gittinsite (CaZrSi2O7), point defect Bi_Si, 1 out of 6; r²SCAN+D3(BJ)-ATM; substitution energy 7.96 eV